DFT results

When Fm-3m Ir(100) on Fm-3m MgO(100) is calculated with r2SCAN+rVV10, the shortest nearest-neighbour distance across the interface is 2.23 Å and the interface dipole barrier is 2.18 eV.
When Ba4As2O (101) [I4/mmm] covered by InBi (001) [P4/nmm] is calculated with r2SCAN+rVV10, the shortest nearest-neighbour distance across the interface is 2.85 Å and the interface dipole barrier is 2.35 eV.
When Al2O3 (100) [C2/m] covered by TiAl3 (112) [I4/mmm] is calculated with r2SCAN+rVV10, the shortest nearest-neighbour distance across the interface is 2.17 Å and the interface dipole barrier is 0.58 eV.
When InSb (100) [F-43m] covered by LiGa (100) [Fd-3m] is calculated with r2SCAN+rVV10, the shortest nearest-neighbour distance across the interface is 2.60 Å and the interface dipole barrier is -0.91 eV.
We ran r2SCAN+rVV10 on ZnSnAs2 (100) [I-42d] covered by CdGeAs2 (100) [I-42d], lattice match 3 and found that its smallest atom-to-atom distance between the two slabs is 2.44 Å.
When GdNbO4 (22-1) [C2/c] covered by La (0001) [P63/mmc] is calculated with r2SCAN+rVV10, the shortest nearest-neighbour distance across the interface is 2.39 Å and the interface dipole barrier is -0.17 eV.
When InSe (0001) [P-6m2] covered by PrMg (111) [Pm-3m] is calculated with r2SCAN+rVV10, the shortest nearest-neighbour distance across the interface is 2.58 Å and the interface dipole barrier is -1.61 eV.
When Ca2SiO4 (100) [Pnma] covered by PrMg (100) [Pm-3m] is calculated with r2SCAN+rVV10, the shortest nearest-neighbour distance across the interface is 2.50 Å and the interface dipole barrier is 2.11 eV.
When Pm-3m CoGa(110) on F-43m InP(110) is calculated with r2SCAN+rVV10, the shortest nearest-neighbour distance across the interface is 2.22 Å and the interface dipole barrier is 0.80 eV.
We ran r2SCAN+rVV10 on Cmcm TiSi2(010) on Imma Zn2SnO4(100) [spinel (110)] and found that its shortest nearest-neighbour distance across the interface is 1.85 Å and its interface dipole barrier is -0.34 eV.
When MgSiN2 (010) [Pna21] covered by Y3Ge4 (001) [Cmcm] is calculated with r2SCAN+rVV10, the shortest nearest-neighbour distance across the interface is 2.18 Å and the interface dipole barrier is -1.07 eV.
When Sr2Ta2O7 (010) [Cmcm] covered by VN (100) [Fm-3m] is calculated with r2SCAN+rVV10, the shortest nearest-neighbour distance across the interface is 2.06 Å and the interface dipole barrier is 0.59 eV.
We ran r2SCAN+rVV10 on P63/mmc Tc(10-10) on P-3m1 Ag2BaS2(10-11) and found that its shortest nearest-neighbour distance across the interface is 2.43 Å and its interface dipole barrier is 1.92 eV.
We ran r2SCAN+rVV10 on PrNbO4 (010) [C2/c] covered by PtSi (100) [Pnma] and found that its shortest nearest-neighbour distance across the interface is 1.71 Å and its interface dipole barrier is 1.55 eV.
We ran r2SCAN+rVV10 on InN (10-10) [P63mc] covered by Ir2P (111) [Fm-3m] and found that its shortest nearest-neighbour distance across the interface is 2.04 Å and its interface dipole barrier is 0.40 eV.
When Sr3Ti2O7 (001) [I4/mmm] covered by HoTe (100) [Fm-3m] is calculated with r2SCAN+rVV10, the shortest nearest-neighbour distance across the interface is 2.01 Å and the interface dipole barrier is 1.98 eV.
We ran r2SCAN+rVV10 on P6/mmm TaB2(10-12) on I4/mmm Ba2ZrS4(001) and found that its shortest nearest-neighbour distance across the interface is 2.44 Å and its interface dipole barrier is 1.34 eV.
We ran r2SCAN+rVV10 on MoS2 (0001) [R3m] covered by ZrN (100) [Fm-3m] and found that its shortest nearest-neighbour distance across the interface is 2.80 Å and its interface dipole barrier is -2.52 eV.
We ran r2SCAN+rVV10 on RbNdSe2 (0001) [R-3m] covered by VN (100) [Fm-3m] and found that its shortest nearest-neighbour distance across the interface is 3.14 Å and its interface dipole barrier is 1.62 eV.
We ran r2SCAN+rVV10 on KLaO2 (10-14) [R-3m] covered by NbRu (101) [P4/mmm] and found that its shortest nearest-neighbour distance across the interface is 1.92 Å and its interface dipole barrier is 3.40 eV.
When CaAl4O7 (11-1) [C2/c] covered by V2AlC (0001) [P63/mmc] is calculated with r2SCAN+rVV10, the shortest nearest-neighbour distance across the interface is 2.01 Å and the interface dipole barrier is 0.46 eV.
We ran r2SCAN+rVV10 on HgCdTe2 (100) [P-4m2] [zincblende (110)] covered by NiAl (110) [Pm-3m] and found that its shortest nearest-neighbour distance across the interface is 2.47 Å and its interface dipole barrier is 0.59 eV.
We ran r2SCAN+rVV10 on NdScO3 (100) [Pnma] covered by MnAl (001) [P4/mmm] and found that its shortest nearest-neighbour distance across the interface is 1.94 Å and its interface dipole barrier is 2.25 eV.
When P6/mmm SrAg5(0001) on I-42m NiSi3P4(101) is calculated with r2SCAN+rVV10, the shortest nearest-neighbour distance across the interface is 2.46 Å and the interface dipole barrier is -1.90 eV.
When Imm2 Cu2GeTe3(010) on P63/mmc MoSe2(0001) is calculated with r2SCAN+rVV10, the shortest nearest-neighbour distance across the interface is 3.42 Å and the interface dipole barrier is 0.01 eV.
When P6/mmm ZrB2(10-11) on Ia-3 Gd2O3(110) is calculated with r2SCAN+rVV10, the shortest nearest-neighbour distance across the interface is 1.48 Å and the interface dipole barrier is 2.65 eV.
We ran r2SCAN+rVV10 on Ga2AsP (100) [P-4m2] [zincblende (110)] covered by Bi (0001) [R-3m] and found that its shortest nearest-neighbour distance across the interface is 2.92 Å and its interface dipole barrier is -0.62 eV.
When V2MoO8 (010) [Cmm2] covered by ZrTe (10-10) [P-6m2] is calculated with r2SCAN+rVV10, the shortest nearest-neighbour distance across the interface is 3.19 Å and the interface dipole barrier is -1.49 eV.
We ran r2SCAN+rVV10 on P6/mmm TaB2(10-11) on F-43m BN(110) and found that its shortest nearest-neighbour distance across the interface is 1.59 Å and its interface dipole barrier is -0.77 eV.
When ZnV2O6 (10-1) [C2/m] covered by LuMg (111) [Pm-3m] is calculated with r2SCAN+rVV10, the shortest nearest-neighbour distance across the interface is 1.93 Å and the interface dipole barrier is -2.34 eV.
When In4Sn3O12 (01-1) [P-1] covered by Tb (0001) [P63/mmc] is calculated with r2SCAN+rVV10, the shortest nearest-neighbour distance across the interface is 2.12 Å and the interface dipole barrier is -1.64 eV.
When MgCN2 (01-12) [R-3m] covered by V3Si (100) [Pm-3n] is calculated with r2SCAN+rVV10, the shortest nearest-neighbour distance across the interface is 2.01 Å and the interface dipole barrier is 0.91 eV.